Relaxed structures from a DFT study of these cases:
- interstitial C in HfSi (Pnma)
- interstitial C next to a vacancy of Hf in HfSi (Pnma)
- C on Si's site in HfSi (Pnma)

They can include metastable forms and reference structures, such as a clean host or a free molecule. Learned potentials proposed many of the starting structures, and made any amorphous part.

A periodic cell (CHf96Si96), relaxed in r2SCAN:
193
Lattice="0 -11.3118 10.4534 0 11.3118 10.4534 -13.738 0 -10.4534" pbc="T T T"
Hf -12.738 0.943 -8.433
Si -13.444 -2.828 -5.952
Hf -11.523 -0.922 -5.9
Si -13.493 0.943 -5.878
Hf -11.523 2.807 -5.9
Si -7.164 -0.946 -4.507
Hf -9.078 0.943 -4.521
Hf -12.532 -6.614 -3.268
Si -10.598 -4.725 -3.335
Hf -12.531 -2.84 -3.267
Si -10.607 -0.944 -3.342
Hf -12.541 0.943 -3.254
Hf -5.672 0.943 -3.274
Si -10.607 2.829 -3.342
Hf -12.531 4.725 -3.267
Hf -8.081 -0.945 -1.958
Hf -8.081 2.83 -1.958
Si -10.012 -2.837 -1.885
Si -10.017 0.943 -1.875
Si -10.012 4.722 -1.885
Si -13.436 -6.619 -0.722
Hf -11.505 -4.735 -0.654
Si -13.438 -2.843 -0.72
Si -6.583 -2.834 -0.728
Hf -11.511 -0.949 -0.657
Hf -4.651 -0.946 -0.66
Si -13.443 0.943 -0.717
Si -6.584 0.943 -0.73
Hf -11.511 2.834 -0.657
Hf -4.651 2.831 -0.66
Si -13.438 4.728 -0.72
Hf -11.505 6.62 -0.654
Si -13.436 8.504 -0.722
Hf -11.519 -8.6 -0.635
Hf -9.092 -6.644 0.669
Si -7.171 -4.722 0.726
Hf -9.103 -2.841 0.659
Si -7.172 -0.948 0.723
Si -0.343 -0.943 0.719
Hf -9.101 0.943 0.658
Hf -2.288 0.943 0.654
Si -7.172 2.833 0.723
Hf -9.103 4.727 0.659
Si -7.171 6.607 0.726
Si -10.589 -8.593 1.904
Si -10.597 -4.742 1.889
Si -3.727 -4.711 1.889
Si -3.747 -0.95 1.891
Si -10.599 -0.949 1.884
Hf -5.672 0.943 1.95
Si -10.599 2.834 1.884
Si -3.747 2.835 1.891
Si -10.597 6.627 1.889
Si -10.589 10.479 1.904
Hf -12.52 -6.651 1.959
Hf -5.647 -6.584 1.961
Hf -12.528 -2.843 1.959
Hf -5.67 -2.834 1.953
Hf -12.529 0.943 1.956
Hf -12.528 4.728 1.959
Hf -5.67 4.719 1.953
Hf -12.52 8.536 1.959
Hf -8.07 -8.498 3.241
Si -10.011 -6.609 3.34
Hf -8.078 -4.717 3.27
Si -10.011 -2.834 3.337
Si -3.151 -2.836 3.342
Hf -1.242 -0.956 3.292
Hf -8.077 -0.945 3.267
Si -10.012 0.943 3.329
Si -3.159 0.943 3.342
Hf -8.077 2.831 3.267
Hf -1.242 2.841 3.292
Si -10.011 4.719 3.337
Si -3.151 4.722 3.342
Hf -8.078 6.602 3.27
Si -10.011 8.494 3.34
Si -9.96 -10.369 3.46
Si -13.444 -6.599 4.501
Si -6.579 -6.599 4.496
Si -13.439 -2.83 4.501
Si -6.577 -2.832 4.497
Si -13.441 0.943 4.497
Si -6.571 0.943 4.49
Si -13.439 4.715 4.501
Si -6.577 4.717 4.497
Si -6.579 8.485 4.496
Hf -4.64 -8.481 4.562
Hf -11.508 -4.716 4.574
Hf -4.643 -4.717 4.571
Hf -11.509 -0.941 4.565
Hf -4.644 -0.948 4.572
Hf -11.509 2.826 4.565
Hf -4.644 2.833 4.572
Hf -11.508 6.601 4.574
Hf -4.643 6.602 4.571
Si -7.164 -8.48 5.946
Hf -9.102 -6.598 5.886
Hf -2.229 -6.602 5.884
Hf -9.095 -2.827 5.884
Hf -2.23 -2.839 5.883
Hf -9.093 0.943 5.858
Hf -2.237 0.943 5.894
Hf -9.095 4.712 5.884
Hf -2.23 4.725 5.883
Hf -9.102 8.483 5.886
Si -7.167 -4.713 5.954
Si -0.292 -4.72 5.956
Si -0.304 -0.957 5.975
Si -7.158 -0.941 5.95
Si -7.158 2.826 5.95
Si -0.304 2.842 5.975
Si -7.167 6.598 5.954
Si -0.292 6.605 5.956
Si -3.745 -8.483 7.104
Si -10.598 -4.702 7.119
Si -3.729 -4.719 7.112
Si -3.718 -0.952 7.116
Si -10.588 -0.943 7.096
Si -10.588 2.828 7.096
Si -3.718 2.838 7.116
Si -3.729 6.605 7.112
Si -3.745 10.368 7.104
Hf -5.671 -6.596 7.182
Hf -12.532 -2.813 7.186
Hf -5.655 -2.833 7.177
Hf -12.527 0.943 7.199
Hf -5.632 0.943 7.16
Hf -5.655 4.718 7.177
Hf -5.671 8.481 7.182
Hf -1.235 -8.468 8.477
Hf -8.081 -4.702 8.5
Hf -1.2 -4.726 8.501
Hf -1.2 -0.95 8.509
Hf -8.045 -0.941 8.501
Si -9.942 0.943 8.478
Hf -8.045 2.827 8.501
Hf -1.2 2.836 8.509
Hf -8.081 6.587 8.5
Hf -1.2 6.611 8.501
Si -3.161 -10.369 8.555
Si -3.152 -6.597 8.563
Si -10.015 -2.797 8.582
Si -3.126 -2.844 8.565
Si -3.121 0.943 8.566
Si -10.015 4.682 8.582
Si -3.126 4.729 8.565
Si -3.152 8.483 8.563
Si -6.583 -6.592 9.726
Si -6.557 -2.838 9.719
Si -13.578 0.943 9.694
Si -6.485 0.943 9.691
Si -6.557 4.723 9.719
Hf -4.638 -4.716 9.799
Hf -4.599 -0.959 9.792
Hf -11.519 -0.827 9.819
Hf -4.599 2.845 9.792
Hf -4.638 6.601 9.799
Hf -2.241 -6.597 11.108
Hf -9.092 -2.783 11.123
Hf -2.218 -2.841 11.114
Hf -8.887 0.943 11.052
Hf -2.219 0.943 11.114
Hf -2.218 4.726 11.114
Hf -2.241 8.482 11.108
Si -0.343 -8.484 11.173
Si -0.283 -4.735 11.189
Si -7.079 -0.975 11.165
Si -0.287 -0.951 11.186
Si -0.287 2.836 11.186
Si -7.079 2.861 11.165
Si -0.283 6.62 11.189
C -10.973 0.943 11.313
Si -3.727 -4.716 12.342
Si -3.711 -0.95 12.341
Si -3.711 2.835 12.341
Hf -5.647 -2.843 12.415
Hf -5.632 0.943 12.405
Hf -1.204 -4.717 13.726
Hf -8.07 -0.929 13.694
Hf -1.2 -0.946 13.726
Hf -1.2 2.831 13.726
Hf -1.204 6.603 13.726
Si -3.133 -2.831 13.796
Si -3.132 0.943 13.791
Si -3.133 4.716 13.796
Hf -4.64 -0.945 15.015
Si -6.567 0.943 14.953
Hf -2.229 -2.824 16.337
Hf -2.234 0.943 16.335
Si -0.295 -0.937 16.404
Si -0.295 2.822 16.404
Hf -1.235 -0.958 18.931

A periodic cell (CHf95Si96), relaxed in r2SCAN:
192
Lattice="0 -11.3118 10.4534 0 11.3118 10.4534 -13.738 0 -10.4534" pbc="T T T"
Si -12.956 0.943 -7.026
Si -13.454 -2.8 -5.963
Hf -11.503 -0.946 -5.877
Hf -11.503 2.831 -5.877
Hf -9.105 0.943 -4.581
Si -7.159 -0.94 -4.501
Hf -12.53 -6.596 -3.271
Si -10.603 -4.705 -3.345
Hf -12.541 -2.815 -3.277
Si -10.593 -0.943 -3.334
Hf -5.654 0.943 -3.268
Si -10.593 2.828 -3.334
Hf -12.541 4.7 -3.277
Hf -12.521 0.943 -3.247
Hf -8.071 -0.942 -1.957
Hf -8.071 2.828 -1.957
Si -10.01 -2.826 -1.888
Si -10.004 0.943 -1.886
Si -10.01 4.711 -1.888
Hf -11.493 -8.466 -0.673
Si -13.452 -6.605 -0.719
Hf -11.512 -4.71 -0.659
Si -13.446 -2.825 -0.728
Si -6.574 -2.829 -0.726
Hf -11.511 -0.938 -0.66
Hf -4.646 -0.947 -0.657
Si -13.451 0.943 -0.728
Si -6.575 0.943 -0.722
Hf -11.511 2.824 -0.66
Hf -4.646 2.832 -0.657
Si -13.446 4.71 -0.728
Hf -11.512 6.596 -0.659
Si -13.452 8.491 -0.719
Hf -9.095 -6.605 0.664
Si -7.165 -4.714 0.728
Hf -9.096 -2.827 0.657
Si -7.168 -0.945 0.726
Hf -9.097 0.943 0.659
Hf -2.239 0.943 0.677
Si -7.168 2.831 0.726
Hf -9.096 4.712 0.657
Si -7.165 6.6 0.728
Si -0.1 -0.785 0.811
Si -10.688 -8.539 1.892
Hf -12.527 -6.58 1.941
Si -10.59 -4.715 1.884
Si -3.709 -4.689 1.874
Si -10.601 -0.944 1.886
Si -3.736 -0.923 1.893
Si -10.601 2.83 1.886
Si -3.736 2.809 1.893
Si -10.59 6.6 1.884
Hf -12.527 8.465 1.941
Si -10.688 10.424 1.892
Hf -5.654 -6.59 1.956
Hf -12.533 -2.836 1.951
Hf -5.661 -2.824 1.957
Hf -12.533 0.943 1.952
Hf -5.698 0.943 1.963
C -0.329 0.943 1.955
Hf -12.533 4.722 1.951
Hf -5.661 4.71 1.957
Si -10.013 -10.369 3.325
Hf -8.067 -8.487 3.271
Si -10.016 -6.619 3.318
Hf -8.077 -4.721 3.271
Si -10.013 -2.834 3.339
Si -3.14 -2.815 3.342
Hf -8.08 -0.946 3.272
Hf -1.232 -0.876 3.278
Si -10.014 0.943 3.338
Hf -8.08 2.832 3.272
Hf -1.232 2.761 3.278
Si -10.013 4.719 3.339
Si -3.14 4.701 3.342
Hf -8.077 6.606 3.271
Si -10.016 8.504 3.318
Si -3.224 0.943 3.391
Si -13.454 -6.627 4.49
Si -6.57 -6.602 4.498
Si -13.443 -2.834 4.5
Si -6.584 -2.836 4.501
Si -13.449 0.943 4.49
Si -6.592 0.943 4.509
Si -13.443 4.719 4.5
Si -6.584 4.721 4.501
Si -6.57 8.487 4.498
Hf -4.632 -8.481 4.573
Hf -11.513 -4.729 4.562
Hf -4.64 -4.712 4.567
Hf -4.668 -0.957 4.582
Hf -11.513 -0.945 4.566
Hf -11.513 2.831 4.566
Hf -4.668 2.842 4.582
Hf -11.513 6.614 4.562
Hf -4.64 6.597 4.567
Hf -9.096 -6.602 5.874
Hf -2.225 -6.59 5.888
Si -0.29 -4.704 5.949
Hf -9.1 -2.837 5.881
Hf -2.214 -2.805 5.893
Si -0.259 -0.854 5.887
Hf -9.101 0.943 5.882
Hf -2.26 0.943 5.886
Si -0.259 2.74 5.887
Hf -9.1 4.722 5.881
Hf -2.214 4.69 5.893
Si -0.29 6.589 5.949
Hf -9.096 8.488 5.874
Si -7.159 -8.486 5.953
Si -7.162 -4.718 5.954
Si -7.173 -0.947 5.958
Si -7.173 2.832 5.958
Si -7.162 6.604 5.954
Si -3.719 -8.478 7.119
Si -10.603 -4.721 7.109
Si -3.724 -4.707 7.114
Si -10.592 -0.947 7.109
Si -3.735 -0.94 7.117
Hf -12.515 0.943 7.133
Si -10.592 2.832 7.109
Si -3.735 2.826 7.117
Si -3.724 6.592 7.114
Si -3.719 10.364 7.119
Hf -5.657 -6.598 7.185
Hf -12.53 -2.831 7.182
Hf -5.666 -2.83 7.186
Hf -5.671 0.943 7.19
Hf -5.666 4.716 7.186
Hf -5.657 8.484 7.185
Hf -1.201 -8.503 8.535
Hf -8.074 -4.72 8.497
Hf -1.204 -4.704 8.492
Hf -8.076 -0.945 8.501
Hf -1.207 -0.943 8.489
Hf -8.076 2.831 8.501
Hf -1.207 2.829 8.489
Hf -8.074 6.605 8.497
Hf -1.204 6.589 8.492
Si -3.149 -10.369 8.564
Si -3.128 -6.598 8.578
Si -10.004 -2.839 8.564
Si -3.141 -2.826 8.57
Si -10.005 0.943 8.568
Si -3.141 0.943 8.569
Si -10.004 4.724 8.564
Si -3.141 4.711 8.57
Si -3.128 8.483 8.578
Si -13.357 0.943 9.634
Si -6.574 -6.598 9.728
Si -6.575 -2.83 9.729
Si -6.576 0.943 9.733
Si -6.575 4.716 9.729
Hf -4.64 -4.717 9.795
Hf -11.493 -0.96 9.78
Hf -4.643 -0.943 9.798
Hf -4.643 2.828 9.798
Hf -4.64 6.603 9.795
Hf -2.177 -6.673 11.122
Hf -9.095 -2.822 11.117
Hf -2.226 -2.838 11.112
Hf -9.087 0.943 11.111
Hf -2.231 0.943 11.114
Hf -2.226 4.724 11.112
Hf -2.177 8.559 11.122
Si -0.299 -4.724 11.172
Si -7.163 -0.944 11.187
Si -0.298 -0.943 11.178
Si -7.163 2.829 11.187
Si -0.298 2.829 11.178
Si -0.299 6.61 11.172
Si -0.1 -8.641 11.265
Si -3.709 -4.738 12.328
Si -3.725 -0.948 12.343
Si -3.725 2.833 12.343
Hf -5.654 -2.836 12.409
Hf -5.661 0.943 12.411
Hf -1.204 -4.725 13.727
Hf -8.067 -0.939 13.725
Hf -1.207 -0.947 13.725
Hf -1.207 2.832 13.725
Hf -1.204 6.61 13.727
Si -3.136 -2.838 13.792
Si -3.138 0.943 13.794
Si -3.136 4.723 13.792
Hf -4.632 -0.945 15.026
Si -6.562 0.943 14.953
Hf -2.225 -2.836 16.341
Hf -2.229 0.943 16.337
Si -0.3 -0.946 16.416
Si -0.3 2.832 16.416
Hf -1.201 -0.923 18.988

A periodic cell (CHf95Si96), relaxed in r2SCAN:
192
Lattice="0 -11.3118 10.4534 0 11.3118 10.4534 -13.738 0 -10.4534" pbc="T T T"
Si -13.443 -2.819 -5.957
Si -13.419 0.943 -6.015
Hf -11.502 -0.947 -5.857
Hf -11.502 2.832 -5.857
Si -7.16 -0.948 -4.506
Hf -9.067 0.943 -4.504
Hf -12.541 -6.614 -3.263
Si -10.602 -4.727 -3.329
Hf -12.532 -2.833 -3.268
Si -10.599 -0.945 -3.326
Hf -12.535 0.943 -3.254
Hf -5.668 0.943 -3.27
Si -10.599 2.83 -3.326
Hf -12.532 4.718 -3.268
Hf -8.08 -0.949 -1.952
Hf -8.08 2.834 -1.952
Si -10.014 -2.844 -1.877
Si -10.016 0.943 -1.865
Si -10.014 4.729 -1.877
Si -13.455 -6.641 -0.706
Si -13.441 -2.842 -0.722
Si -6.585 -2.839 -0.723
Hf -11.513 -0.951 -0.652
Hf -4.65 -0.945 -0.662
Si -13.441 0.943 -0.717
Si -6.584 0.943 -0.727
Hf -11.513 2.837 -0.652
Hf -4.65 2.83 -0.662
Si -13.441 4.728 -0.722
Si -13.455 8.526 -0.706
Hf -11.515 -8.616 -0.637
Hf -11.517 -4.746 -0.65
Hf -11.517 6.631 -0.65
Hf -9.126 -6.685 0.689
Si -7.187 -4.734 0.73
Hf -9.105 -2.844 0.663
Si -7.17 -0.95 0.725
Hf -9.1 0.943 0.664
Hf -2.269 0.943 0.651
Si -7.17 2.835 0.725
Hf -9.105 4.729 0.663
Si -7.187 6.62 0.73
Si -0.245 -0.873 0.772
Si -10.837 -8.746 1.926
Si -10.592 -4.746 1.892
Si -3.725 -4.705 1.883
Si -10.6 -0.949 1.887
Si -3.742 -0.948 1.885
Hf -5.668 0.943 1.95
Si -10.6 2.835 1.887
Si -3.742 2.833 1.885
Si -10.592 6.631 1.892
Si -10.837 10.631 1.926
Hf -12.521 -6.625 1.961
Hf -5.652 -6.588 1.96
Hf -12.527 -2.848 1.956
Hf -5.67 -2.835 1.954
Hf -12.53 0.943 1.956
Hf -12.527 4.733 1.956
Hf -5.67 4.721 1.954
Hf -12.521 8.51 1.961
Hf -8.078 -8.502 3.242
Si -10.015 -6.625 3.322
Hf -8.081 -4.715 3.277
Si -10.014 -2.833 3.339
Si -3.143 -2.827 3.337
Hf -8.076 -0.946 3.27
Hf -1.23 -0.938 3.281
Si -10.014 0.943 3.332
Si -3.149 0.943 3.333
Hf -8.076 2.831 3.27
Hf -1.23 2.824 3.281
Si -10.014 4.719 3.339
Si -3.143 4.712 3.337
Hf -8.081 6.6 3.277
Si -10.015 8.51 3.322
Si -9.976 -10.369 3.488
Si -13.443 -6.607 4.497
Si -6.582 -6.602 4.495
Si -13.442 -2.834 4.5
Si -6.576 -2.831 4.5
Si -13.446 0.943 4.493
Si -6.57 0.943 4.494
Si -13.442 4.719 4.5
Si -6.576 4.716 4.5
Si -6.582 8.487 4.495
Hf -4.639 -8.48 4.563
Hf -11.506 -4.719 4.578
Hf -4.642 -4.714 4.57
Hf -11.515 -0.942 4.563
Hf -4.641 -0.946 4.569
Hf -11.515 2.827 4.563
Hf -4.641 2.832 4.569
Hf -11.506 6.604 4.578
Hf -4.642 6.599 4.57
Si -7.16 -8.479 5.948
Hf -9.106 -6.596 5.889
Hf -2.23 -6.598 5.882
Hf -9.097 -2.83 5.885
Hf -2.222 -2.821 5.879
Hf -9.092 0.943 5.859
Hf -2.224 0.943 5.89
Hf -9.097 4.715 5.885
Hf -2.222 4.707 5.879
Hf -9.106 8.481 5.889
Si -7.168 -4.713 5.958
Si -0.292 -4.712 5.954
Si -7.159 -0.941 5.95
Si -0.286 -0.924 5.957
Si -7.159 2.827 5.95
Si -0.286 2.809 5.957
Si -7.168 6.598 5.958
Si -0.292 6.597 5.954
Si -3.741 -8.481 7.105
Si -10.602 -4.7 7.125
Si -3.727 -4.712 7.111
Si -10.592 -0.943 7.095
Si -3.719 -0.945 7.113
Si -10.592 2.828 7.095
Si -3.719 2.83 7.113
Si -3.727 6.597 7.111
Si -3.741 10.366 7.105
Hf -5.668 -6.593 7.185
Hf -12.541 -2.813 7.191
Hf -5.658 -2.829 7.182
Hf -12.536 0.943 7.191
Hf -5.642 0.943 7.17
Hf -5.658 4.714 7.182
Hf -5.668 8.478 7.185
Hf -1.232 -8.479 8.479
Hf -8.085 -4.696 8.505
Hf -1.203 -4.721 8.5
Hf -8.055 -0.941 8.503
Hf -1.201 -0.946 8.508
Si -9.942 0.943 8.481
Hf -8.055 2.826 8.503
Hf -1.201 2.831 8.508
Hf -8.085 6.581 8.505
Hf -1.203 6.607 8.5
Si -3.157 -10.369 8.555
Si -3.149 -6.596 8.563
Si -10.022 -2.792 8.587
Si -3.13 -2.836 8.563
Si -3.127 0.943 8.567
Si -10.022 4.677 8.587
Si -3.13 4.722 8.563
Si -3.149 8.481 8.563
Si -6.585 -6.587 9.731
Si -6.572 -2.829 9.728
Si -13.544 0.943 9.71
Si -6.522 0.943 9.711
Si -6.572 4.714 9.728
Hf -4.644 -4.711 9.798
Hf -4.614 -0.953 9.793
Hf -11.515 -0.81 9.817
Hf -4.614 2.838 9.793
Hf -4.644 6.596 9.798
Hf -2.228 -6.614 11.099
Hf -2.222 -2.84 11.111
Hf -9.126 -2.741 11.142
Hf -8.959 0.943 11.079
Hf -2.222 0.943 11.112
Hf -2.222 4.725 11.111
Hf -2.228 8.499 11.099
Si -0.245 -8.553 11.226
Si -0.291 -4.735 11.181
Si -7.109 -0.96 11.172
Si -0.289 -0.951 11.185
Si -7.109 2.845 11.172
Si -0.289 2.836 11.185
Si -0.291 6.62 11.181
C -11.142 0.943 11.332
Si -3.725 -4.721 12.336
Si -3.716 -0.949 12.341
Si -3.716 2.834 12.341
Hf -5.652 -2.839 12.414
Hf -5.64 0.943 12.41
Hf -1.205 -4.724 13.724
Hf -8.078 -0.925 13.696
Hf -1.203 -0.949 13.725
Hf -1.203 2.834 13.725
Hf -1.205 6.609 13.724
Si -3.135 -2.835 13.792
Si -3.135 0.943 13.789
Si -3.135 4.72 13.792
Hf -4.639 -0.946 15.016
Si -6.569 0.943 14.955
Hf -2.23 -2.828 16.336
Hf -2.238 0.943 16.33
Si -0.3 -0.939 16.402
Si -0.3 2.824 16.402
Hf -1.232 -0.948 18.932

A periodic cell (CHf95Si96), relaxed in r2SCAN:
192
Lattice="0 -11.3118 10.4534 0 11.3118 10.4534 -13.738 0 -10.4534" pbc="T T T"
Si -13.454 -2.784 -5.975
Hf -11.488 -0.944 -5.858
Si -13.35 0.943 -5.908
Hf -11.488 2.83 -5.858
Hf -9.082 0.943 -4.567
Si -7.155 -0.945 -4.504
Hf -12.532 -6.593 -3.272
Si -10.599 -4.708 -3.344
Hf -12.531 -2.818 -3.272
Si -10.593 -0.935 -3.33
Hf -5.658 0.943 -3.275
Si -10.593 2.82 -3.33
Hf -12.531 4.703 -3.272
Hf -12.537 0.943 -3.216
Hf -8.076 -0.947 -1.958
Hf -8.076 2.833 -1.958
Si -10.011 -2.83 -1.884
Si -10.002 0.943 -1.874
Si -10.011 4.716 -1.884
Hf -11.493 -8.476 -0.673
Si -13.454 -6.622 -0.714
Hf -11.513 -4.721 -0.66
Si -13.444 -2.832 -0.724
Si -6.58 -2.834 -0.726
Hf -4.663 -0.951 -0.671
Hf -11.51 -0.944 -0.651
Si -13.448 0.943 -0.7
Si -6.587 0.943 -0.728
Hf -11.51 2.83 -0.651
Hf -4.663 2.836 -0.671
Si -13.444 4.717 -0.724
Hf -11.513 6.607 -0.66
Si -13.454 8.507 -0.714
Hf -2.337 0.943 0.612
Hf -9.094 -6.614 0.663
Si -7.168 -4.718 0.727
Hf -9.1 -2.834 0.659
Si -7.176 -0.95 0.723
Hf -9.101 0.943 0.663
Si -7.176 2.835 0.723
Hf -9.1 4.719 0.659
Si -7.168 6.603 0.727
Si -0.093 -0.689 0.849
Si -10.692 -8.559 1.902
Hf -12.528 -6.619 1.94
Si -10.594 -4.728 1.883
Si -3.702 -4.677 1.871
Si -10.602 -0.949 1.89
Si -3.752 -0.923 1.886
C -0.508 0.943 1.863
Si -10.602 2.834 1.89
Si -3.752 2.808 1.886
Si -10.594 6.613 1.883
Hf -12.528 8.504 1.94
Si -10.692 10.444 1.902
Hf -5.648 -6.587 1.953
Hf -12.532 -2.848 1.952
Hf -5.664 -2.825 1.958
Hf -12.532 0.943 1.958
Hf -5.719 0.943 1.957
Hf -12.532 4.734 1.952
Hf -5.664 4.71 1.958
Si -10.025 -10.369 3.343
Hf -8.056 -8.491 3.27
Si -10.007 -6.626 3.308
Hf -8.076 -4.721 3.27
Si -10.016 -2.84 3.338
Si -3.123 -2.795 3.334
Hf -8.082 -0.949 3.273
Hf -1.204 -0.792 3.255
Si -10.015 0.943 3.342
Hf -1.204 2.677 3.255
Hf -8.082 2.834 3.273
Si -10.016 4.726 3.338
Si -3.123 4.68 3.334
Hf -8.076 6.606 3.27
Si -10.007 8.511 3.308
Si -3.273 0.943 3.379
Si -13.454 -6.642 4.478
Si -6.566 -6.597 4.495
Si -13.44 -2.841 4.501
Si -6.586 -2.836 4.502
Si -13.451 0.943 4.49
Si -6.594 0.943 4.512
Si -13.44 4.727 4.501
Si -6.586 4.722 4.502
Si -6.566 8.482 4.495
Hf -4.631 -8.477 4.565
Hf -11.512 -4.742 4.562
Hf -4.634 -4.703 4.563
Hf -4.67 -0.96 4.588
Hf -11.514 -0.949 4.567
Hf -11.514 2.834 4.567
Hf -4.67 2.845 4.588
Hf -11.512 6.627 4.562
Hf -4.634 6.588 4.563
Si -7.155 -8.482 5.95
Hf -9.101 -6.606 5.874
Hf -2.222 -6.584 5.884
Si -0.287 -4.694 5.947
Hf -9.1 -2.839 5.879
Hf -2.221 -2.806 5.885
Hf -9.1 0.943 5.882
Hf -2.228 0.943 5.884
Hf -9.1 4.724 5.879
Hf -2.221 4.691 5.885
Si -0.287 6.579 5.947
Hf -9.101 8.492 5.874
Si -7.164 -4.718 5.952
Si -7.176 -0.948 5.958
Si -0.283 -0.918 5.977
Si -7.176 2.833 5.958
Si -0.283 2.804 5.977
Si -7.164 6.604 5.952
Si -3.725 -8.472 7.104
Si -10.599 -4.719 7.109
Si -3.724 -4.707 7.112
Si -10.591 -0.949 7.11
Si -3.733 -0.939 7.12
Hf -12.507 0.943 7.118
Si -10.591 2.834 7.11
Si -3.733 2.824 7.12
Si -3.724 6.593 7.112
Si -3.725 10.357 7.104
Hf -5.66 -6.593 7.184
Hf -12.532 -2.834 7.181
Hf -5.665 -2.83 7.184
Hf -5.67 0.943 7.187
Hf -5.665 4.715 7.184
Hf -5.66 8.478 7.184
Si -3.174 -10.369 8.516
Hf -1.214 -8.508 8.532
Hf -8.075 -4.715 8.497
Hf -1.203 -4.711 8.493
Hf -8.073 -0.945 8.501
Hf -1.212 -0.938 8.514
Hf -8.073 2.83 8.501
Hf -1.212 2.824 8.514
Hf -8.075 6.6 8.497
Hf -1.203 6.596 8.493
Si -3.132 -6.597 8.575
Si -10.004 -2.833 8.565
Si -3.139 -2.83 8.569
Si -9.998 0.943 8.568
Si -3.144 0.943 8.576
Si -10.004 4.718 8.565
Si -3.139 4.715 8.569
Si -3.132 8.482 8.575
Si -13.363 0.943 9.594
Si -6.58 -6.593 9.728
Si -6.574 -2.83 9.73
Si -6.573 0.943 9.733
Si -6.574 4.715 9.73
Hf -4.64 -4.718 9.797
Hf -11.493 -0.951 9.781
Hf -4.639 -0.945 9.798
Hf -4.639 2.831 9.798
Hf -4.64 6.604 9.797
Hf -2.171 -6.695 11.117
Hf -9.094 -2.813 11.116
Hf -2.222 -2.846 11.11
Hf -9.078 0.943 11.11
Hf -2.225 0.943 11.117
Hf -2.222 4.731 11.11
Hf -2.171 8.58 11.117
Si -0.296 -4.743 11.173
Si -0.294 -0.951 11.19
Si -7.157 -0.944 11.187
Si -7.157 2.83 11.187
Si -0.294 2.836 11.19
Si -0.296 6.628 11.173
Si -0.093 -8.737 11.302
Si -3.702 -4.749 12.325
Si -3.72 -0.951 12.34
Si -3.72 2.837 12.34
Hf -5.648 -2.84 12.406
Hf -5.656 0.943 12.408
Hf -1.2 -4.735 13.725
Hf -1.206 -0.951 13.729
Hf -8.056 -0.936 13.724
Hf -1.206 2.836 13.729
Hf -1.2 6.621 13.725
Si -3.133 -2.846 13.788
Si -3.138 0.943 13.79
Si -3.133 4.732 13.788
Hf -4.631 -0.95 15.018
Si -6.556 0.943 14.951
Hf -2.222 -2.843 16.337
Hf -2.232 0.943 16.327
Si -0.301 -0.948 16.416
Si -0.301 2.833 16.416
Hf -1.214 -0.918 18.986
